Relaxed structures from a DFT study of interstitial Zn at the As core of the Lomer edge dislocation in GaAs (F-43m)

They can include metastable forms and reference structures, such as a clean host or a free molecule. Learned potentials proposed many of the starting structures, and made any amorphous part.

The defect in the dipole's cell (As280Ga280Zn, charge +2), relaxed in r2SCAN:
561
Lattice="19.9079 -20.1493 -2.0116 19.9108 20.1493 1.9971 0 0 16.0337" pbc="T T T"
Ga 19.961 -18.002 -0.005
As 22.051 -16.567 -0.011
As 18.094 -16.495 -0.004
Ga 20.45 -12.251 -0.01
Ga 24.438 -12.292 -0.013
Ga 16.552 -12.141 -0.008
Ga 12.633 -11.977 -0.006
As 26.513 -10.893 -0.013
As 18.537 -10.755 -0.01
As 22.46 -10.817 -0.012
As 10.615 -10.672 -0.005
As 14.64 -10.677 -0.01
Ga 8.618 -6.676 0
Ga 12.601 -6.677 -0.009
Ga 16.507 -6.567 -0.01
Ga 20.375 -6.484 -0.01
Ga 24.38 -6.479 -0.011
Ga 28.465 -6.4 0.002
Ga 32.57 -6.388 -0.007
As 10.613 -5.369 -0.004
As 6.713 -5.229 0
As 14.509 -5.228 -0.007
As 18.362 -5.04 -0.008
As 22.319 -5.032 -0.009
As 26.349 -4.985 -0.012
As 34.692 -4.982 -0.014
As 30.509 -4.893 -0.011
Ga 11.823 -1.251 -0.001
Ga 9.391 -1.25 -0.005
Ga 5.552 -0.829 -0.002
Ga 15.671 -0.829 -0.005
Ga 1.552 -0.745 -0.001
Ga 19.682 -0.746 -0.006
Ga 23.702 -0.703 -0.008
Ga 37.369 -0.704 -0.014
Ga 27.707 -0.605 -0.017
Ga 33.436 -0.575 -0.031
As 19.555 -19.403 1.996
Ga 18.303 -15.087 2.002
Ga 22.265 -15.145 1.994
As 20.337 -13.67 1.995
As 24.351 -13.746 1.991
As 16.479 -13.516 1.996
Ga 18.54 -9.364 1.994
Ga 22.462 -9.374 1.993
Ga 26.498 -9.411 1.996
Ga 10.613 -9.331 1.999
Ga 14.635 -9.332 1.994
As 8.603 -8.017 2.004
As 12.626 -8.017 1.996
As 16.585 -7.934 1.995
As 20.477 -7.905 1.995
As 24.466 -7.938 1.994
As 28.502 -7.898 1.999
Ga 10.604 -4.04 2
Ga 6.83 -3.87 2.006
Ga 14.385 -3.868 1.996
Ga 18.161 -3.631 1.996
Ga 22.125 -3.604 1.995
Ga 26.193 -3.536 1.992
Ga 34.855 -3.533 1.987
Ga 30.495 -3.438 2.012
As 8.781 -2.524 1.996
As 12.435 -2.525 2.006
As 5.11 -2.219 2.001
As 16.112 -2.217 2
As 20.045 -2.149 1.998
As 24.044 -2.117 1.996
As 37.005 -2.114 1.989
As 28.18 -2.024 1.999
As 32.874 -2.01 1.982
Ga 8.187 1.901 1.999
Ga 13.032 1.899 2.005
Ga 4.061 2.093 2.002
Ga 17.166 2.09 2.002
Ga 21.182 2.143 2.002
Ga 25.111 2.219 2.012
Ga 35.953 2.236 2.018
Ga 28.789 2.681 2.006
Ga 32.265 2.681 2.006
As 10.613 3.097 2.001
As 6.245 3.458 1.998
As 14.982 3.452 2.006
As 19.089 3.576 2.004
As 23.055 3.644 2.004
As 26.766 3.935 1.998
As 34.286 3.938 1.994
As 30.527 4.274 1.991
Ga 8.602 7.712 2
Ga 12.628 7.712 2.001
Ga 16.698 7.855 2.003
Ga 20.689 7.893 2.003
Ga 24.587 8.006 2
Ga 28.507 8.171 1.995
As 10.615 9.235 2
As 14.624 9.256 2.001
As 18.678 9.327 2.003
As 22.601 9.39 2.001
As 26.501 9.471 1.999
Ga 24.626 13.58 2
Ga 16.755 13.672 2
Ga 20.759 13.664 2
As 18.817 15.117 1.998
As 22.773 15.106 1.998
Ga 19.951 -18.005 4.001
As 22.044 -16.57 3.996
As 18.077 -16.507 4
Ga 20.45 -12.25 3.999
Ga 24.436 -12.295 3.997
Ga 16.551 -12.141 4
Ga 12.632 -11.977 4.003
As 26.511 -10.898 3.999
As 18.537 -10.755 3.999
As 22.46 -10.817 3.997
As 10.614 -10.671 4.004
As 14.639 -10.677 3.999
Ga 8.618 -6.676 4.009
Ga 12.601 -6.676 4
Ga 16.508 -6.566 3.998
Ga 20.378 -6.483 3.999
Ga 24.381 -6.479 3.999
Ga 28.46 -6.399 4
Ga 32.589 -6.397 3.998
As 10.613 -5.369 4.005
As 6.713 -5.229 4.008
As 14.51 -5.228 4.002
As 18.364 -5.04 4.001
As 22.322 -5.031 4
As 26.354 -4.983 4
As 34.692 -4.979 3.998
As 30.524 -4.882 4.027
Ga 11.823 -1.251 4.008
Ga 9.39 -1.249 4.004
Ga 5.545 -0.829 4.006
Ga 15.674 -0.829 4.004
Ga 1.537 -0.746 4.008
Ga 19.691 -0.747 4.003
Ga 23.725 -0.702 4.004
Ga 37.327 -0.699 3.997
Ga 27.804 -0.621 4.006
Ga 33.248 -0.617 3.998
As 7.742 0.517 4.001
As 13.48 0.513 4.011
As 3.673 0.69 4.005
As 17.554 0.688 4.006
As 21.584 0.744 4.004
As 25.612 0.823 4.006
As 35.441 0.828 3.999
As 29.282 1.337 4.001
As 31.771 1.34 4.002
Ga 10.614 4.627 4.006
Ga 6.408 4.902 4.003
Ga 14.818 4.899 4.009
Ga 18.872 5 4.008
Ga 22.84 5.055 4.009
Ga 26.677 5.306 4.003
Ga 34.374 5.309 3.999
Ga 30.527 5.575 3.998
As 8.583 6.204 4.004
As 12.646 6.204 4.006
As 16.786 6.398 4.008
As 20.804 6.472 4.009
As 24.662 6.631 4.004
As 28.517 6.837 3.999
As 32.534 6.839 3.995
Ga 10.616 10.737 4.006
Ga 14.637 10.744 4.007
Ga 18.675 10.773 4.007
Ga 22.596 10.782 4.006
Ga 26.502 10.816 4.003
As 16.671 12.212 4.005
As 20.659 12.242 4.005
As 24.552 12.213 4.004
As 12.631 12.259 4.005
Ga 19.015 16.546 4.002
Ga 22.972 16.516 4.002
As 21.092 18.001 4
As 19.55 -19.404 6.004
Ga 18.299 -15.091 6.001
Ga 22.262 -15.148 6
As 24.348 -13.75 5.999
As 20.334 -13.673 6
As 16.477 -13.517 6.003
Ga 18.541 -9.363 6.002
Ga 22.463 -9.373 6.001
Ga 26.501 -9.406 6.002
Ga 10.613 -9.33 6.008
Ga 14.635 -9.332 6.002
As 8.603 -8.017 6.013
As 12.626 -8.017 6.005
As 16.585 -7.934 6.003
As 20.479 -7.904 6.003
As 24.468 -7.936 6.003
As 28.509 -7.889 6.004
Ga 10.604 -4.039 6.009
Ga 6.829 -3.869 6.014
Ga 14.387 -3.867 6.004
Ga 18.166 -3.63 6.005
Ga 22.136 -3.602 6.005
Ga 26.223 -3.528 6.005
Ga 34.825 -3.526 6.004
Ga 30.527 -3.364 6.007
As 8.78 -2.524 6.005
As 12.435 -2.525 6.015
As 5.106 -2.219 6.01
As 16.114 -2.218 6.009
As 20.052 -2.15 6.007
As 24.061 -2.12 6.005
As 36.986 -2.118 6
As 28.221 -2.026 6.004
As 32.828 -2.023 6
Ga 8.185 1.899 6.006
Ga 13.034 1.898 6.013
Ga 4.055 2.092 6.01
Ga 17.169 2.089 6.01
Ga 21.187 2.142 6.009
Ga 25.124 2.207 6.011
Ga 35.928 2.211 6.005
Ga 28.792 2.677 6.006
Ga 32.26 2.68 6.006
As 10.613 3.095 6.009
As 6.242 3.456 6.005
As 14.984 3.451 6.014
As 19.092 3.575 6.012
As 23.064 3.638 6.011
As 26.77 3.932 6.005
As 34.282 3.935 6
As 30.525 4.276 6.002
Ga 8.602 7.709 6.009
Ga 12.629 7.709 6.01
Ga 16.7 7.853 6.013
Ga 20.688 7.894 6.012
Ga 24.588 8.006 6.009
Ga 28.508 8.171 6.004
As 10.615 9.232 6.009
As 14.626 9.253 6.011
As 18.678 9.327 6.012
As 22.601 9.39 6.01
As 26.501 9.471 6.007
Ga 24.626 13.58 6.009
Ga 16.758 13.672 6.009
Ga 20.759 13.665 6.009
As 18.816 15.118 6.007
As 22.772 15.107 6.006
Ga 19.954 -18.004 8.005
As 22.047 -16.569 8.004
As 18.082 -16.503 8.003
Ga 20.449 -12.251 8.003
Ga 24.435 -12.296 8.002
Ga 16.551 -12.141 8.006
Ga 12.632 -11.977 8.01
As 26.509 -10.901 8.001
As 18.537 -10.755 8.006
As 22.46 -10.818 8.004
As 10.615 -10.671 8.012
As 14.639 -10.677 8.007
Ga 8.618 -6.676 8.017
Ga 12.601 -6.676 8.008
Ga 16.509 -6.566 8.007
Ga 20.379 -6.482 8.007
Ga 24.385 -6.476 8.007
Ga 28.47 -6.387 8.005
Ga 32.579 -6.386 8.006
As 10.613 -5.369 8.013
As 6.713 -5.229 8.017
As 14.51 -5.228 8.01
As 18.365 -5.04 8.009
As 22.324 -5.031 8.009
As 26.359 -4.981 8.009
As 34.688 -4.978 8.01
As 30.525 -4.859 7.998
Ga 11.823 -1.25 8.016
Ga 9.389 -1.249 8.012
Ga 5.543 -0.829 8.014
Ga 15.675 -0.829 8.012
Ga 1.533 -0.746 8.016
Ga 19.693 -0.747 8.011
Ga 23.73 -0.702 8.01
Ga 37.318 -0.7 8.005
Ga 27.819 -0.629 8.014
Ga 33.229 -0.629 8.016
As 7.741 0.517 8.009
As 13.481 0.513 8.019
As 3.671 0.69 8.013
As 17.555 0.688 8.015
As 21.587 0.743 8.012
As 25.621 0.818 8.011
As 35.429 0.822 8.004
As 29.283 1.339 8.008
As 31.77 1.342 8.008
Ga 10.614 4.625 8.013
Ga 6.407 4.9 8.011
Ga 14.819 4.897 8.016
Ga 18.873 4.998 8.015
Ga 22.841 5.054 8.012
Ga 26.679 5.304 8.009
Ga 34.373 5.308 8.003
Ga 30.525 5.576 8.006
As 8.582 6.202 8.012
As 12.647 6.201 8.014
As 16.787 6.396 8.016
As 20.804 6.471 8.015
As 24.664 6.629 8.012
As 28.516 6.838 8.007
As 32.534 6.839 8.003
Ga 10.617 10.737 8.013
Ga 14.638 10.744 8.015
Ga 18.674 10.774 8.016
Ga 22.596 10.783 8.014
Ga 26.503 10.816 8.012
As 16.67 12.214 8.015
As 20.658 12.243 8.013
As 24.552 12.212 8.012
As 12.63 12.263 8.016
Ga 19.002 16.549 8.012
Ga 22.967 16.518 8.011
As 21.084 17.999 8.009
As 19.561 -19.401 10.011
Ga 18.304 -15.086 10.004
Ga 22.265 -15.146 10.008
As 20.338 -13.67 10.007
As 24.351 -13.746 10.008
As 16.479 -13.516 10.011
Ga 18.541 -9.364 10.01
Ga 22.463 -9.374 10.008
Ga 26.499 -9.411 10.002
Ga 10.613 -9.331 10.016
Ga 14.635 -9.333 10.01
As 8.603 -8.017 10.021
As 12.626 -8.017 10.013
As 16.585 -7.934 10.011
As 20.478 -7.905 10.011
As 24.467 -7.937 10.009
As 28.501 -7.902 9.996
Ga 10.604 -4.039 10.017
Ga 6.829 -3.869 10.022
Ga 14.386 -3.867 10.012
Ga 18.165 -3.63 10.013
Ga 22.134 -3.601 10.013
Ga 26.222 -3.528 10.016
Ga 34.821 -3.522 10.017
Ga 30.523 -3.389 10.013
As 8.78 -2.524 10.013
As 12.435 -2.525 10.023
As 5.107 -2.219 10.018
As 16.114 -2.217 10.017
As 20.05 -2.15 10.015
As 24.058 -2.12 10.014
As 36.987 -2.118 10.01
As 28.218 -2.028 10.017
As 32.827 -2.021 10.027
Ga 8.186 1.9 10.015
Ga 13.033 1.898 10.021
Ga 4.057 2.092 10.017
Ga 17.168 2.09 10.018
Ga 21.185 2.142 10.015
Ga 25.119 2.211 10.009
Ga 35.937 2.218 9.998
Ga 28.794 2.676 10.013
Ga 32.261 2.682 10.01
As 10.613 3.095 10.018
As 6.243 3.457 10.014
As 14.983 3.451 10.022
As 19.09 3.575 10.02
As 23.06 3.64 10.015
As 26.77 3.931 10.012
As 34.283 3.935 10.006
As 30.525 4.277 10.01
Ga 8.602 7.708 10.015
Ga 12.629 7.709 10.017
Ga 16.7 7.853 10.019
Ga 20.688 7.894 10.019
Ga 24.587 8.006 10.015
Ga 28.508 8.171 10.012
As 10.616 9.231 10.016
As 14.627 9.251 10.017
As 18.677 9.328 10.02
As 22.601 9.39 10.017
As 26.501 9.471 10.016
Ga 24.625 13.581 10.017
Ga 16.754 13.675 10.02
Ga 20.757 13.666 10.017
As 18.813 15.119 10.017
As 22.771 15.107 10.015
Ga 19.962 -18.001 12.012
As 22.052 -16.567 12.012
As 18.095 -16.494 12.011
Ga 20.45 -12.251 12.013
Ga 24.438 -12.292 12.012
Ga 16.552 -12.141 12.015
Ga 12.633 -11.978 12.019
As 26.513 -10.893 12.012
As 18.537 -10.755 12.014
As 22.46 -10.818 12.012
As 10.615 -10.672 12.021
As 14.64 -10.677 12.015
Ga 8.618 -6.676 12.025
Ga 12.601 -6.677 12.016
Ga 16.508 -6.567 12.014
Ga 20.377 -6.483 12.015
Ga 24.384 -6.476 12.013
Ga 28.477 -6.401 11.986
Ga 32.564 -6.388 12.002
As 10.613 -5.369 12.021
As 6.713 -5.229 12.025
As 14.509 -5.228 12.018
As 18.363 -5.04 12.017
As 22.32 -5.032 12.016
As 26.357 -4.986 12.015
As 34.682 -4.975 12.022
As 30.512 -4.907 11.971
Ga 11.823 -1.251 12.024
Ga 9.39 -1.249 12.02
Ga 5.547 -0.829 12.022
Ga 15.672 -0.829 12.02
Ga 1.542 -0.745 12.023
Ga 19.687 -0.746 12.018
Ga 23.718 -0.7 12.014
Ga 37.334 -0.696 12.009
Ga 27.782 -0.616 12.012
Ga 33.276 -0.605 12.027
As 7.743 0.518 12.018
As 13.479 0.514 12.027
As 3.676 0.691 12.021
As 17.551 0.688 12.023
As 21.579 0.745 12.019
As 25.602 0.83 12.011
As 35.456 0.839 12.001
As 29.284 1.329 12.012
As 31.775 1.34 12.01
Ga 10.615 4.627 12.022
Ga 6.409 4.902 12.019
Ga 14.818 4.899 12.025
Ga 18.871 5 12.023
Ga 22.84 5.055 12.018
Ga 26.677 5.306 12.013
Ga 34.375 5.309 12.008
Ga 30.527 5.576 12.013
As 8.583 6.204 12.021
As 12.646 6.204 12.023
As 16.785 6.398 12.025
As 20.803 6.471 12.023
As 24.662 6.631 12.019
As 28.516 6.838 12.016
As 32.535 6.839 12.011
Ga 10.616 10.738 12.018
Ga 14.636 10.744 12.018
Ga 18.673 10.775 12.024
Ga 22.596 10.783 12.022
Ga 26.502 10.816 12.02
As 16.669 12.215 12.024
As 20.658 12.242 12.021
As 24.552 12.212 12.02
As 12.633 12.258 12.017
Ga 19.003 16.55 12.021
Ga 22.968 16.518 12.019
As 21.085 18 12.017
As 19.576 -19.397 14.021
Ga 18.303 -15.086 14.02
Ga 22.266 -15.145 14.018
As 20.338 -13.671 14.018
As 24.352 -13.746 14.016
As 16.479 -13.515 14.02
Ga 18.541 -9.364 14.019
Ga 22.463 -9.374 14.017
Ga 26.506 -9.4 14.016
Ga 10.613 -9.331 14.024
Ga 14.635 -9.333 14.019
As 8.603 -8.017 14.029
As 12.626 -8.017 14.021
As 16.585 -7.934 14.02
As 20.478 -7.905 14.019
As 24.467 -7.936 14.017
As 28.509 -7.881 14.013
Ga 10.604 -4.04 14.025
Ga 6.832 -3.87 14.031
Ga 14.384 -3.869 14.02
Ga 18.157 -3.631 14.021
Ga 22.113 -3.604 14.02
Ga 26.17 -3.527 14.018
Zn 30.31 -3.547 13.956
Ga 34.863 -3.511 14.026
As 8.781 -2.524 14.022
As 12.435 -2.525 14.031
As 5.112 -2.218 14.027
As 16.109 -2.217 14.025
As 20.038 -2.148 14.023
As 24.026 -2.117 14.021
As 37.02 -2.113 14.016
As 28.137 -2.014 14.009
As 32.902 -1.99 14.023
Ga 8.188 1.901 14.023
Ga 13.032 1.899 14.029
Ga 4.061 2.094 14.025
Ga 17.166 2.09 14.026
Ga 21.181 2.143 14.022
Ga 25.112 2.22 14.009
Ga 35.953 2.237 13.989
Ga 28.791 2.68 14.003
Ga 32.264 2.683 14.005
As 10.614 3.097 14.026
As 6.246 3.458 14.022
As 14.982 3.452 14.031
As 19.088 3.577 14.028
As 23.055 3.644 14.024
As 26.768 3.934 14.018
As 34.286 3.939 14.014
As 30.527 4.276 14.019
Ga 8.602 7.712 14.024
Ga 12.628 7.713 14.026
Ga 16.697 7.856 14.029
Ga 20.688 7.894 14.027
Ga 24.587 8.006 14.024
Ga 28.507 8.171 14.02
As 10.615 9.236 14.025
As 14.624 9.257 14.026
As 18.677 9.327 14.028
As 22.601 9.39 14.026
As 26.501 9.471 14.024
Ga 24.625 13.58 14.025
Ga 16.749 13.679 14.028
Ga 20.758 13.665 14.025
As 18.815 15.118 14.024
As 22.772 15.106 14.023
Ga 30.649 -1.529 15.828
As 7.746 0.518 16.026
As 13.479 0.514 16.036
As 3.682 0.693 16.03
As 17.549 0.689 16.032
As 21.573 0.747 16.029
As 25.569 0.848 16.03
As 35.528 0.877 16.025
As 29.265 1.349 16.021
As 31.795 1.346 16.022
Ga 10.614 4.628 16.031
Ga 6.409 4.903 16.028
Ga 14.818 4.899 16.034
Ga 18.872 5 16.032
Ga 22.841 5.055 16.03
Ga 26.677 5.304 16.024
Ga 34.377 5.308 16.02
Ga 30.526 5.577 16.022
As 8.583 6.205 16.029
As 12.646 6.205 16.031
As 16.785 6.399 16.034
As 20.804 6.471 16.032
As 24.663 6.63 16.028
As 28.516 6.837 16.025
As 32.536 6.838 16.021
Ga 10.613 10.744 16.03
Ga 14.632 10.751 16.03
Ga 18.673 10.774 16.031
Ga 22.595 10.783 16.03
Ga 26.502 10.816 16.028
As 16.669 12.213 16.029
As 20.658 12.242 16.029
As 24.552 12.212 16.029
As 12.625 12.269 16.027
Ga 19.024 16.548 16.027
Ga 22.976 16.517 16.027
As 21.099 18.002 16.026
